## SiO$_2$(101) (α-cristobalite, 4.9 single silanols/nm²), reaction O-H* + Al(iBu)3 → O-Al(iBu)2* + isobutane (first ligand exchange), calculated in a cell of 1.63 square nanometers
r2SCAN+rVV10 results
remark: this method missed its lab check on barriers
activation barrier (from the adsorbed state): 0.51 eV
transition-state energy (relative to the separated reactants): -0.96 eV
reverse barrier (from the adsorbed products): 2.02 eV
overall barrier (largest rise from any state to a later one, desorption included): 0.51 eV

## bare Cu(100), Cl atom (in Cl2HSi; bonded to Si) of reacted SiHCl3 (split into Cl2HSi (on Cu) and Cl (on Cu)), coverage 0.99 per nm²
r2SCAN on r2SCAN+rVV10 geometries results
remark: other products may be lower
Bader charge of Cl (ground state): -0.73 e
Bader charge of Cl (with the core hole, counting its charge): -0.06 e
adsorbate's gain of Bader electrons with the core hole (which overstates the charge transfer): 0.66

## otherwise H-covered Si(110), band of the Si-H stretch of SiH bonded to Ge and two Si (one mode per cell) beside the reacting site before the step SiH2Cl2(g) → SiH2Cl* + Cl* (at two bonded surface atoms (bare Si and bare Ge)), 1.3 nm² cell
DFT-PBEsol results
remark: not checked against measurements; rough, from few k-points
infrared intensity (per cell, summed over both in-plane directions): 78 km/mol

## thermal ALD of TiSi2 on Si/Ti-terminated C54-TiSi2(131) (axes a < b < c) from TiF4, then SiH3N(CH3)2, doses: 10 Pa for 2 s then 100 Pa for 10 s, with 5 s purges
a mean-field microkinetic model on r2SCAN+rVV10//rev-vdW-DF2 (worse than guessing on published processes) results
remark: this model missed its lab check; some by-products' volatility is assumed; saturation is unsure, as dense layers rebuild the surface; no growth of TiSi2, with solid C favoured; that may be false, as this functional puts deposition too far uphill
net Si growth per cycle (300 °C): 0.00 atoms/nm²
net Ti growth per cycle (300 °C): 0.00 atoms/nm²

## vacant In site close to the coherent, pseudomorphic In$_{0.5}$Ga$_{0.5}$As/InP(001) interface, 0.8 Å into the InP from interface 1, at a site bonded to 2 As + 2 P, Fermi level at the VBM of In0.5Ga0.5As, against tetragonal In
DFT-r2SCAN results
remark: one site in one model; the defect moves or rebonds away from this site; not checked against measurements
formation energy (charge +3): 3.74 eV
formation energy (charge 0): 3.68 eV

## zinc-blende gallium(III) phosphide (#216), Zn–Zn complex ($\mathrm{Zn_{Ga}}$–$\mathrm{Zn_{Ga}}$), charge -1, spin 1/2, about C2v symmetry, nucleus: P with 2 Ga at 2.32 Å and 2 Zn at 2.39 Å, with the most spin
PBEsol on HSE06 geometries results
remark: probably depends on the cell's size; the isotropic part lacks core polarization; in a test radical the isotropic part was over 25% off the all-electron value
isotropic ³¹P hyperfine coupling a: 30.6 MHz
axial ³¹P hyperfine coupling b (A∥ = a + 2b): 54.2 MHz

## F⁻-assisted Ge–Si bond oxidation by H$_2$O$_2$ in water for the Ge(SiH$_3$)$_3$-SiH$_3$ cluster model of SiGe, 3 additional explicit water molecules, 1 M preassociated etchant, stepwise oxidation
ωB97M-V/SMD//B3LYP-D4 results
remark: this method missed its lab check; ωB97M-V's barriers for Ge and SiGe are far above those from measured etch rates
gas-phase electronic part of the Gibbs energy barrier at 25 °C: -19.0 kJ/mol
continuum solvation part of the Gibbs energy barrier at 25 °C: 64.3 kJ/mol
zero-point part of the Gibbs energy barrier at 25 °C: -5.0 kJ/mol
thermal enthalpy part of the Gibbs energy barrier at 25 °C: 7.1 kJ/mol
entropic (-TΔS) part of the Gibbs energy barrier at 25 °C: 36.3 kJ/mol

## abstraction ZrF$_4$(g) + SiCl$_3$(g) → ZrF$_3$(g) + SiCl$_3$F(g)
ωB97M-V//ωB97X-D3(BJ) results
remark: this method missed its lab check on transition metals' reaction enthalpies
reaction enthalpy at 298 K: 0.2 kJ/mol
Gibbs energy of reaction at 100 °C and 1 bar: -0.5 kJ/mol
Gibbs energy of reaction at 200 °C and 1 bar: -0.3 kJ/mol
Gibbs energy of reaction at 300 °C and 1 bar: 0.0 kJ/mol
Gibbs energy of reaction at 400 °C and 1 bar: 0.5 kJ/mol

## pristine (111) facet of Al, ordered monolayer of the carboxylic acid C3H6O2 (R-COOH → RCOO* + ½ H2, R = ethyl), coverage 4.84 molecules nm⁻², 1 per surface cell
rev-vdW-DF2 results
remark: not checked against measurements
work function of the uncoated surface: 4.29 eV

## vertically stacked bilayer of SnSSe over SnSe$_2$ (SnSSe ordered Se-Sn-S from below) in AbC AbC stacking, stacking sequence read from the bottom up, capital letters denote anions, lattice-matched by strain
DFT (LDA) results
remark: not checked against measurements
interlayer spacing between the facing atomic planes: 2.784 Å
electrostatic potential step (vacuum above minus below): -299.2 mV
interlayer shear mode of rigid layers: 21.5 cm-1
interlayer breathing mode of rigid layers: 30.0 cm-1

## GaAlAs$_2$ in the P-4m2 structure with 1.56% substitution of As by Se (3.4×10²⁰ cm⁻³), ordered alloy phase, periodic dopants in the neutral charge state, undoped r2SCAN lattice vectors, spin-orbit effects omitted
DFT-r2SCAN results
remark: the same calculation in HSE06 missed its lab check
calculated change in the band gap (undoped host with as many electrons in jellium): -0.002 eV

## corundum (aluminum oxide), Zn–H complex ($\mathrm{Zn_{Al}}$–$\mathrm{H_{i}}$), spin magnetic moments of 2 and 1 μB in charge states +2 and +1, respectively
DFT-r2SCAN results
remark: it has rearranged away from the named sites; one vibration describes it poorly; one charge would lose its carrier to a band; such values missed their lab check
effective phonon energy (charge +2, along the +2/+1 configuration coordinate): 17 meV
Huang Rhys factor (charge +1, from the geometry of charge +2): 31
effective phonon energy (charge +1, along the +2/+1 configuration coordinate): 26 meV
emission width at 0 K (electron capture at charge +2): 0.50 eV

## non-crystalline In-Ga oxide of metal composition In:Ga = 1:2, Ga atom (bonded to 4 O at 1.79 to 1.89 Å), pristine structure from quench run 7
LAK on r2SCAN geometries results
remark: such values missed their lab check; a learned potential made the glass
quadrupole coupling C_Q of ⁷¹Ga: -15.2 MHz

## non-crystalline In-Zn oxide of metal composition In:Zn = 2:1, O atom (neighbours In at 2.01 Å (which has 4 O), In at 2.07 Å (6 O), In at 2.14 Å (5 O)), sample 2, generated by quenching, no defect introduced, smeared by 1 eV, energy axis anchored to the peak position measured for ZnO
LAK with a full core hole on r2SCAN geometries results
remark: not checked against measurements; a learned potential made the glass
peak cross-section of the O K-edge absorption (1st of 4 peaks): 0.82 Mb
peak cross-section of the O K-edge absorption (2nd of 4 peaks): 0.71 Mb
peak cross-section of the O K-edge absorption (3rd of 4 peaks): 0.61 Mb
peak cross-section of the O K-edge absorption (4th of 4 peaks): 0.59 Mb

## hydroxylated hexagonal La2O3(0001), with 10.0 OH per nm², N atom (in C6H18N3Ti; bonded to 2 C and Ti; accepting an H bond from O; one of 3 alike) of the adsorbed product of the step O-H* + Ti(NMe2)4 → O-Ti(NMe2)3* + HNMe2, coverage 0.83 per nm²
r2SCAN on r2SCAN+rVV10 geometries results
remark: one of several forms of this termination; the surface is metastable, as it has a lower form; the product may have lower forms
Bader charge of N (ground state): -1.28 e
range of the initial-state N 1s shifts over the like atoms (highest less lowest): 0.11 eV

## wurtzite GaN (P63mc), Sn on Ga's site next to interstitial N, in its lowest form at each charge
DFT-HSE06 results
remark: the pair may not be bound; not checked against measurements
transition level above valence band (+1/0): 1.84 eV
pressure coefficient of the transition level's height above the valence band (+1/0): -18 meV/GPa
pressure coefficient of the transition level's depth below the conduction band (+1/0): 56 meV/GPa

## hydroxylated monoclinic HfO2(-111), with 2.3 terminal OH and 2.3 bridging OH per nm², band of the antisymmetric C-H stretch of CH2 bonded to two C (mixed with the antisymmetric C-H stretch of CH2 bonded to C and Si; one mode per cell) at the reacting site after the step O-H* + Si(nPr)Cl3 → O-Si(nPr)Cl2* + HCl, 1.3 nm² cell
DFT-PBEsol results
remark: such values missed their lab check in r2SCAN+rVV10; the product may have lower forms
harmonic wavenumber: 2974 cm-1

## beta-Ga2O3 (C2/m), S on O's site next to a vacancy of O, charge +1, spin 1/2, on the O site with 3 Ga at a mean 1.91 Å and the O site with 3 Ga at a mean 1.91 Å, about C1 symmetry, nucleus: O with 3 Ga at 1.84 to 1.95 Å, 1.86 Å from the atom with the most spin
DD-PBE0 on HSE06 geometries results
remark: this charge is never the stable one
isotropic ¹⁷O hyperfine coupling a: -57.4 MHz
axial ¹⁷O hyperfine coupling b (A∥ = a + 2b): -11.0 MHz
quadrupole coupling eQVzz/h of ¹⁷O: 6.69 MHz
net spin on the atom (in its Voronoi cell): 0.068 electrons

## reaction Rh(acac)(cod)* → Rh(cyclo[CH2CH2CHCHCH2CHCHCH])(acac)* + H* on Rh(211) precovered with 11.2 H per nm², 1.78 nm² cell, acac: acetylacetonate, cod: 1,5-cyclooctadiene
harmonic transition-state theory on rev-vdW-DF2 results
remark: this method missed its lab check on clean surfaces' barriers; may be too fast, as any rise to the separated fragments isn't counted
log10 of the forward rate constant in s⁻¹ (200 °C): 3.5
log10 of the forward rate constant in s⁻¹ (300 °C): 5.2
log10 of the forward rate constant in s⁻¹ (400 °C): 6.3

## a perfect crystal of hcp Ru, pulled normal to (11-22) at 0 K with the lateral lattice held and no shear, in its smallest cell, which allows no slip, tension positive
DFT-r2SCAN results
normal stress (at 0% strain): 0.1 GPa
normal stress (at 3% strain): 16.2 GPa
normal stress (at 6% strain): 28.3 GPa
normal stress (at 9% strain): 37.1 GPa
normal stress (at 12% strain): 43.0 GPa
normal stress (at 15% strain): 46.6 GPa

## 4H-silicon carbide, Mg–O complex ($\mathrm{Mg_{Si}}$–$\mathrm{O_{C}}$), 4H polytype, charge +1, spin 1/2, on the hexagonal site of C and the quasi-cubic site of Si, about C1 symmetry, nucleus: Si with 4 C at 1.85 to 1.89 Å, 1.85 Å from the atom with the most spin, the lower in isotropic coupling's size of 2 such
r2SCAN on HSE06 geometries results
net spin on the atom (in its Voronoi cell): -0.002 electrons

## a Ge vacancy near the interface of HfO2 on Ge(001), 7.5 Å into the Ge from interface 1, the upper (001) face of Ge against HfO2, at a site bonded to 4 Ge, Fermi level at the VBM of Ge, against Ge
DFT-HSE06 results
remark: one site in one model; not converged with the cell's size; not checked against measurements
formation energy (charge -1): 3.18 eV
formation energy (charge -2): 3.41 eV

## monoclinic ZrO2 (P21/c), Fe on Zr's site, net spin 5 μB at charge +1 and 4 μB at charge 0
DFT-r2SCAN results
remark: the spin is unsure; such values missed their lab check
effective phonon energy (charge +1, along the +1/0 configuration coordinate): 27 meV
relaxation energy (charge 0, from the geometry of charge +1): 1.00 eV
Huang Rhys factor (charge 0, from the geometry of charge +1): 24
effective phonon energy (charge 0, along the +1/0 configuration coordinate): 35 meV
emission width at 0 K (electron capture at charge +1): 0.54 eV

## amorphous oxide with a metal composition of In:Ga:Zn = 4:1:1, nearest metal to an H on metal at an O vacancy holding one H (charge -1; with two electrons trapped on metals)
HSE06 on r2SCAN geometries results
remark: such values missed their lab check; a learned potential made the glass; most sites may ionize in a larger cell; some sites include a lasting rearrangement of the glass; most sites are probably less stable than at charge +1
size of the quadrupole coupling C_Q of ⁶⁷Zn (mean over 6 sites where that is Zn): 23.9 MHz
size of the quadrupole coupling C_Q of ⁶⁷Zn (lowest of 6 sites where that is Zn): 19.0 MHz
size of the quadrupole coupling C_Q of ⁶⁷Zn (highest of 6 sites where that is Zn): 32.8 MHz
scatter (1σ) of the size of the quadrupole coupling C_Q of ⁶⁷Zn (over 6 sites where that is Zn): 5.1 MHz

## zirconium-doped 2H-WS$_2$ (P63/mmc) at a doping level of 7.7×10²⁰ atoms/cm³ (4.17% W-site substitution), charge-neutral periodic doped supercell of the layered bulk, at the pristine r2SCAN+rVV10 lattice parameters
r2SCAN+rVV10 results
remark: not checked against measurements
mean linear lattice strain if the cell were freed: 0.127 %
lattice strain along c if the cell were freed: -0.988 %
lattice strain perpendicular to c if the cell were freed: 0.684 %
linear lattice strain per dopant density: 1.65 Å³
calculated change in the band gap from the dopants' lattice strain alone: -0.060 eV

## ZnTe (F-43m) with In on 6.25% of the Zn sites (1.1×10²¹ cm⁻³), periodic array of neutral dopants, at the undoped r2SCAN+rVV10 lattice, no spin-orbit coupling
DFT-r2SCAN results
remark: not checked against measurements; its carriers are neither clearly free nor bound
shift of the valence band edge on doping (aligned at the host's cores): 0.004 eV
spectral weight kept by the valence band edge: 98 %
share of the valence band edge on In: 0.7 %
spin splitting of the valence band edge (minority minus majority): 0.020 eV

## ordered Hf$_{0.5}$Zr$_{0.5}$O$_2$ (#4), Pt dopant on a Hf site, alloy with an ordered atomic arrangement
DD-RSH-CAM results
remark: the carriers may be the host's own; a charge may not be stable
highest stable charge: 2 e

## tetragonal STO (#140), Cd dopant on a Ti site, spin magnetic moments of 0 and 1 μB in charge states 0 and -1, respectively
DFT-r2SCAN results
remark: one charge is never the lowest (negative U); one vibration describes it poorly; the carrier changes its orbital on the way; depends on the cell's size; may include a distortion of the host itself; from an extrapolated curve; such barriers missed their lab check, and real ones can be far lower
Marcus capture barrier (electron capture at charge 0): 0.16 eV
classical capture barrier from the configuration-coordinate curves (hole capture at charge -1): 0.64 eV
Marcus capture barrier (hole capture at charge -1): 0.77 eV

## tantalum disilicide (#180), C40-type structure, fully relaxed shear deformation in the (0001)[01$\bar{1}$0] system
DFT-r2SCAN results
strain normal to the plane (at 1.4% shear strain): 0.0 %
strain normal to the plane (at 3.5% shear strain): 0.1 %
strain normal to the plane (at 7% shear strain): 0.3 %
strain normal to the plane (at 10.5% shear strain): 0.6 %
strain normal to the plane (at 14% shear strain): 1.0 %
strain normal to the plane (at 17.5% shear strain): 1.7 %

## the aqueous cleavage of the Si-O bond of Si(OH)3-OSi(OH)3 (a cluster model of SiO2) by HF, no further explicit waters, etchant at 1 mol/L, associative path
ωB97M-V/SMD//B3LYP-D4 results
remark: this method missed its lab check
Gibbs energy of the reactant complex relative to the separated reactants (25 °C): 4.1 kJ/mol
Gibbs energy of the first transition state relative to the separated reactants (Si-F forms and H transfer, 25 °C): 91.4 kJ/mol
Gibbs energy of the intermediate relative to the separated reactants (adduct, 25 °C): 3.4 kJ/mol
Gibbs energy of the second transition state relative to the separated reactants (Si-O breaks and H transfer, 25 °C): 93.6 kJ/mol
Gibbs energy of the product complex relative to the separated reactants (25 °C): -6.7 kJ/mol

## a 6-atom Cu cluster on bare IrO2(110), lowest heaped or upright form
r2SCAN+rVV10 results
remark: the program warned about an electronic state; the thin slab distorts
shortest Cu-Cu distance within the cluster: 2.33 Å
shortest distance to a surface O atom: 1.91 Å
net Bader charge on the cluster: 1.89 e
net Hirshfeld spin moment on the cluster: 0.0 μB
adhesion energy against the free cluster frozen in this shape (positive if bound): 11.78 eV

## perovskite-phase BaTiO$_3$ with Ca occupying 2 of the Ba sites and Zr occupying 2 of the Ti sites in 8 formula units, Cm (No. 8), single SQS cell at zero stress, a ≤ b ≤ c in the pseudocubic setting
r2SCAN+rVV10 results
remark: not checked against measurements; the cell is polar, so this may be a frozen ferroelectric's response; its symmetry isn't settled; includes local shifts around the defects
ionic polarization from formal charges: 30.7 μC/cm²